Computed values

r²SCAN gives TaWMo2As2P2 [Pm] (1 + 1 superlattice) an average distance between P and its 6 nearest neighbours of 2.473 angstrom and an average distance between As and its 6 nearest neighbours of 2.575 angstrom.
PBE gives HfZrN₂ [P6̄m2, no. 187] a ΔE_f of -1.71 eV/atom.
HSEsol gives a free-standing 2D crystal of InGaTe₂ a calculated electronic band gap of 2.04 eV.
r²SCAN predicts that a free-standing 2D crystal of platinum ditelluride (PtTe₂) (two layers, turned 180°, Te over Te) has an IP of 4.74 eV.
HSE06 predicts that a free-standing 2D crystal of gallium selenide (GaSe) (two layers, turned 180°, Se over Se) has a calculated electronic band gap of 2.66 eV.
HSEsol predicts that a free-standing 2D crystal of ZrSeTe (two layers, turned 180°, Te over Zr) (remark: doubtful) has an IP of 5.77 eV.
MACE-MPA-0 (machine-learned potential) gives Ti₂TaNbRu₄ [P4/mmm, no. 123] (2 + 2 superlattice) a cell volume per atom of 15.2 Å3/atom.
PBE gives IrCoSi2 [Pmc21] a lattice parameter along the a axis of 3.025 angstrom, a unit-cell parameter b of 6.215 angstrom, a length of lattice vector c of 5.491 angstrom, a ρ_calc of 9.889 g cm⁻³, an average nearest-neighbor distance ⟨d_NN⟩ of 2.310 angstrom and an average distance between Ir and its 12 nearest neighbours of 2.705 angstrom.
HSE06 gives a free-standing 2D crystal of cobalt(II) iodide (CoI₂) a largest atomic spin magnetic moment of 1.346 μ_B.
MS2 predicts that PdIr [P6̄m2, no. 187] (1 + 1 superlattice) has an electronic density of states near the Fermi level (within about 0.4 eV) of 1.629 states/eV per atom.
MACE-MPA-0 (machine-learned potential) predicts that HgZnSeS [R3m, no. 160] (1 + 1 superlattice) has a bulk modulus of 49 GPa.
PBE predicts that In₂AlGaPAs₃ [P3m1, no. 156] (3 + 3 superlattice) has a cell volume per atom of 25.8 Å3/atom.